Simulation summary

At the DD-PBE0 level, an interstitial O2 molecule in amorphous InGaZnO4 of low density (5.24 g/cm³) (at a site beside a void where it rests at charge 0 as a triplet O2 molecule, with O bonded to no metal, and O bonded to no metal) (remark: a learned potential made the glass; not checked against measurements, and a related check on crystals missed; one site in one model) shows a transition level ε(0/-2) measured down from the CBM of 0.61 eV, a transition level ε(0/-1) measured down from the CBM of 0.55 eV and a transition level ε(-1/-2) measured down from the CBM of 0.67 eV.

At the DFT-r2SCAN level, interstitial Sb in a-SiN:H with 20 at.% H (charge q = +3, E$_F$ − E$_{VBM}$ = E$_g$/2, mean of the per-cell minimum-energy sites) (remark: not checked against measurements; the glass is a bond-switching model; the guest binds to a flaw of the glass in some cells) shows a solution energy with respect to elemental bulk Sb of 5.79 eV and a dissolution energy with respect to a free Sb atom of 3.25 eV.

According to r2SCAN with HSE06 band edges, Zr$_{Cu}$ in cuprite (Cu$_2$O) (best-case growth conditions for incorporation, μ_Zr = -8.1 eV and μ_Cu = 0 eV with the elemental standard states as zero) (remark: not checked against measurements) has a formation energy at the VBM for charge state +2 of 4.41 eV, a formation energy at the VBM for charge state +1 of 5.06 eV and a defect formation enthalpy with the Fermi energy at midgap of 6.08 eV.

At the rev-vdW-DF2 level, an adsorbed Rh monomer on ML 1T-SnS$_2$ (non-reacted adsorption configuration) (remark: the same calculation in r2SCAN+rVV10 missed its lab check) shows a binding energy relative to the free atom (positive = bound) of 5.16 eV.

According to harmonic transition-state theory on optB88-vdW//rev-vdW-DF2, the reaction H$_2$* + Br* → HBr* + H* on Si-terminated tetragonal MoSi$_2$(112) (remark: the same calculation in rev-vdW-DF2 missed its lab check on barriers) has a log10 of the forward rate constant in s⁻¹ at 200 °C, per site at unit coverages of -1.3, a log10 of the forward rate constant in s⁻¹ at 300 °C, per site at unit coverages of 0.5, a log10 of the forward rate constant in s⁻¹ at 400 °C, per site at unit coverages of 1.8 and a log10 of the site-normalized backward rate constant in s⁻¹ at unit coverages, 300 °C of 10.2.

At the HSE06 at r2SCAN's lattice level, a nearest-neighbor B$_{Be}$–H$_{i}$ pair in α-BeO (charge -2, C1 symmetry, local vibrational mode: the 3rd highest of 3, a bend or wag of H across its bond to B) shows a harmonic vibrational wavenumber of 1161 1/cm.

At the r2SCAN+rVV10 level, the etch step *WBr3 + *Br → WBr4(g) (the W is an adatom, and takes Br from the terrace) on W(110) with 0.9 Br per nm² on its terrace (1.13 nm² cell) (remark: not checked against measurements; the open-shell product is less sure) shows a desorption energy of the gaseous product from its lowest adsorbed form found of 6.12 eV.

At the LAK on r2SCAN geometries level, a Zn atom (bonded to 4 O at 1.93 to 2.25 Å) in amorphous phase of In-Ga-Zn-O with 5:1:6 cation stoichiometry (defect-free quenched configuration #2) (remark: such values missed their lab check; a learned potential made the glass) shows a ⁶⁷Zn quadrupolar coupling constant C_Q of 26.7 MHz.

At the DFT-PBEsol level, AlN (P6$_3$mc) (wurtzite phase, sheared on the (0001) plane in the [1$\bar{1}$00] direction under 8 GPa constant confining pressure, remaining stresses relaxed, stress and strain measured from the hydrostatically compressed state) (remark: not checked against measurements) shows a τ$_{ideal}$ (true shear stress, first peak) of 17.6 GPa and a shear strain (engineering) at peak stress of 26.1 %.

At the transition-state theory on optB88-vdW//r2SCAN+rVV10 level, the reaction MoO2Cl2 → MoO2Cl* + Cl* at a full inhibitor layer of acetylacetone (enol) (bound by Hacac → C5H7O2* + ½ H2; 2.7 per nm²) on clean (0001) surface of cobalt (1.47 nm² supercell, gas pressure 10 Pa) (remark: not checked against measurements; from a constrained structure, not a true saddle; the adsorbed precursor is ionized, so this holds only at about one per cell; the top may be a constrained point on the way into the layer; with estimated vibrations) shows a log10[k(400 °C)/s⁻¹] for the adsorbed precursor state reacting of 8.2.

According to ωB97X-D3(BJ), gaseous Hf(CF3)(OMe)3 (name: trimethoxo(trifluoromethyl)hafnium) has a Hf partial atomic charge (Hirshfeld) of 0.84 e, a net charge on the trifluoromethyl ligand from Hirshfeld population analysis of -0.30 e and a Hirshfeld charge per OMe ligand of -0.18 e.

At the DFT-PBEsol level, the band of the C-C stretch of CH bonded to two C and Hf (the higher in wavenumber of 2 such; 2 modes per cell) at the reacting site before the step O-H* + O-Hf(C5H5)(NMe2)2* → (O)2Hf(C5H5)(NMe2)* + HNMe2 (earlier: HfCp(NMe2)3 binds at O-H and loses NMe2 as HNMe2) on amorphous SiO2 with 4.1 OH per nm² (1.5 nm² cell) (remark: such values missed their lab check in r2SCAN+rVV10; one small patch, and a learned potential made the glass) shows an intensity-weighted harmonic frequency ΣI_iω_i/ΣI_i of 1376 1/cm.

According to rev-vdW-DF2, Al(acac) adsorbed on Cu(111) (acac: acetylacetonate) has a net charge of the adsorbed species by Bader analysis of 0.86 e, an adsorption-induced work function change at a coverage of one adsorbate per 0.9 nm² of -1.46 eV and a highest-frequency harmonic mode of the adsorbate of 3119 1/cm.

According to RPBE//r2SCAN+rVV10, H2O adsorbed on a full inhibitor layer of acetylacetone (enol) (bound by Hacac → C5H7O2* + ½ H2; 3.3 per nm²) on clean (110) surface of molybdenum (supercell area of 1.54 nm²) (remark: r2SCAN+rVV10 missed its lab check on layers' densities and losses; includes a rearrangement of the surface; the reference surface relaxed to a lower form) has an adsorption energy for molecular (undissociated) adsorption, negative if favorable of 0.55 eV.

According to LAK on r2SCAN geometries, an O atom (bonded to 1 Ga and 3 Zn at 1.85 to 2.08 Å) in amorphous phase of In-Ga-Zn-O with 2:1:2 cation stoichiometry (defect-free quenched configuration #3) (remark: such values missed their lab check; a learned potential made the glass) has an oxygen-17 quadrupolar coupling C_Q of -2.69 MHz.

According to HSE06 on r2SCAN geometries, an O atom (bonded to 2 Ga and 1 Zn at 1.86 to 2.01 Å) in amorphous phase of In-Ga-Zn-O with 1:1:2 cation stoichiometry (defect-free quenched configuration #3) (remark: such values missed their lab check; a learned potential made the glass) has an oxygen-17 quadrupolar coupling C_Q of 4.85 MHz.

At the rev-vdW-DF2 on r2SCAN+rVV10 geometries level, one N2 molecule in Al$_2$SiO$_5$ glass (energetically preferred site in one glass model, centered 2.49 Å from the nearest atom of the unperturbed network, closest approach N–O at 2.60 Å) (remark: not checked against measurements; a learned potential made the glass; bonds of the glass change; counted from a lower form of the glass) shows a gas insertion energy E$_{ins}$ (w.r.t. the free gas, negative for binding) of 0.59 eV.

According to DFT-r2SCAN, an In atom (bonded to 5 O; 3.78 Å from the defect) at an O vacancy holding one H (charge +1; as H on metal; the missing O was bonded to 4 In and 1 Zn; nearest metals Zn at 1.9 Å, In at 2.4 Å, In at 2.6 Å, In at 2.8 Å and In at 2.8 Å) in amorphous InZnO_x (In/Zn = 5/1) (remark: not checked against measurements; a learned potential made the glass; without the cell's charged background, about 0.2 eV higher per unit of positive charge; with the core hole its sign may differ) has an In 1s binding energy shift without final-state effects, relative to the In average in the defect-free film of 0.02 eV and an initial-state indium 1s core-electron binding energy minus that of the same atom without the defect of 0.24 eV.

According to CCSD(T)//ωB97X-D3(BJ), the gas-phase silylation Ta(CH3)3Cl2 + SiH4 → Ta(SiH3)(CH3)2Cl2 + CH4 (remark: not checked against measurements) has a 298 K reaction enthalpy of -3.5 kJ mol⁻¹.

According to r2SCAN+rVV10, the etch step (*Si)SiCl3 + HF(g) + H2O(g) → *SiH + H2O(g) + SiCl3F(g) (HF breaking the last Si-Si back bond, with H2O as the proton's relay) on Si(111) with every top Si atom bearing a single H (cell area 1.15 nm²) (remark: the saddle covers only a later part of the step) has a lower bound on the barrier's imaginary frequency along the reaction coordinate at the transition state of 141 1/cm.

At the DFT-HSE06 level, tetragonal P42/nmc HfO$_2$ with Ba substituting 9.38% of the cation sites and charge-compensating vacancies on 4.69% of the O sites (0 GPa, Hf$_{29}$Ba$_3$O$_{61}$ quasirandom supercell, single configuration) (remark: the same calculation in r2SCAN+rVV10 missed its lab check; the tetragonal cell is distorted, and is tetragonal only on average) shows a mean static dielectric constant at fixed strain of 33.5, an ε$_{min}$^S (static, smallest principal value) of 24.8, an intermediate principal static dielectric constant (strain-clamped) of 30.4 and a largest principal static dielectric constant at fixed strain of 45.3.

At the r2SCAN-D4//ωB97X-D3(BJ) level, the gas-phase dissociation PdCl → Pd + Cl (remark: not checked against measurements) shows a bond dissociation energy (BDE) at 0 K of 3.23 eV.

At the rev-vdW-DF2 level, the sublimation Ga2(NEt2)2(tBu)2Cl2(s) → Ga2(NEt2)2(tBu)2Cl2(g) (crystal of discrete molecules packed in P$\bar{1}$, 1 f.u. in the primitive cell) (remark: this method missed its lab check on differences between like compounds; this functional's sublimation energies depend on the pseudopotentials) shows an electronic sublimation energy (no vibrational corrections) of 138.6 kJ mol⁻¹, a molar sublimation enthalpy Δ_subH_m(298 K) of 135.7 kJ mol⁻¹, a crystal dissociation energy into unrelaxed monomers of 140.1 kJ mol⁻¹ and a molecular relaxation energy (gas-phase minimum minus isolated molecule at its crystal geometry) of -1.5 kJ mol⁻¹.

At the HISS + one-dimensional multiphonon theory with HSE06 coupling level, Au$_{In}$ in InP (μ$_{tot}$(q = +1) = 3 μB, μ$_{tot}$(q = 0) = 2 μB) (remark: the spin is unsure; such values missed their lab check badly, and real capture can be far faster) shows a hole trapping cross-section at 300 K, direct multiphonon mechanism, trap charge 0 before capture of 2.8e-14 cm².